Computed values

r2SCAN + T-matrix and Boltzmann transport gives Co_{Si} in 3C-carborundum (F-43m, cubic) (neutral, 1 unpaired electron) (remark: this method missed its lab check; leaves out scattering by the defect's spin or reorientation; rough, as its spin state depends on the k-points; rough, as a distortion around the defect is nearly unstable) a lattice thermal conductivity at 300 K (1e17 defects/cm³) of 472 W/(m K), a lattice thermal conductivity at 300 K (1e18 defects/cm³) of 403 W/(m K), a lattice thermal conductivity at 300 K (1e19 defects/cm³) of 254 W/(m K) and a lattice thermal conductivity at 300 K (1e20 defects/cm³) of 87.6 W/(m K).